Calculated properties

formula & system & theory & remark & Y 3d core-electron binding energy shift ΔCEBE referenced to defect-free bulk (initial-state model, mean of 6 atoms at a distance of 3.5 Å from the defect centre) [eV] & Y 3d core-electron binding energy shift ΔCEBE referenced to defect-free bulk (initial-state model, mean of 3 atoms at a distance of 4.0 Å from the defect centre) [eV] \\
\hline
cubic yttria & Sn$_\text{Y}$ defect, net charge +1, on the yttrium lattice site with 6 Y–O bonds of 2.28 Å & DFT (r2SCAN) & such values missed their lab check, which had only other elements & 0.37 & 0.28 \\